Simulation summary

| Formula | Space group | Theory | Calculated smallest direct gap [eV] |
|---|---|---|---|
| CdHgZn3S5 | R3m | HSE06 | 1.888 |